Within DFT (r2SCAN), CaSc2HfS6 in R3 is found to have a largest Pockels coefficient of 4.68 pm/V, a largest n3r of 82.6 pm/V and a largest n3r over the permittivity along the field of 4.30 pm/V. Within DFT (r2SCAN), Y2WO6 in P2_12_12_1 is found to have a largest Pockels coefficient of 3.52 pm/V, a largest n3r of 31.2 pm/V and a largest n3r over the permittivity along the field of 1.19 pm/V. Within DFT (r2SCAN), β-NaAlO2 is found to have a largest Pockels coefficient of 1.35 pm/V, a largest n3r of 5.37 pm/V and a largest n3r over the permittivity along the field of 0.87 pm/V. Within DFT (r2SCAN), Ba2TeO5 in C2 is found to have a largest Pockels coefficient of 1.06 pm/V, a largest n3r of 5.36 pm/V and a largest n3r over the permittivity along the field of 0.75 pm/V. BaY6Si3B6O24F2 in P3m1 was studied in DFT (r2SCAN), where its largest Pockels coefficient equals 3.88 pm/V, its largest n3r equals 21.2 pm/V and its largest n3r over the permittivity along the field equals 2.17 pm/V. Within DFT (r2SCAN), SrGe6N8 in Imm2 is found to have a largest Pockels coefficient of 2.49 pm/V, a largest n3r of 28.9 pm/V and a largest n3r over the permittivity along the field of 2.08 pm/V. γ-CaP2O6 was studied in DFT (r2SCAN), where its largest Pockels coefficient equals 0.36 pm/V, its largest n3r equals 1.41 pm/V and its largest n3r over the permittivity along the field equals 0.24 pm/V. Within DFT (r2SCAN), Be2Ge2As3P in C2 is found to have a largest Pockels coefficient of 1.60 pm/V, a largest n3r of 57.3 pm/V and a largest n3r over the permittivity along the field of 4.81 pm/V.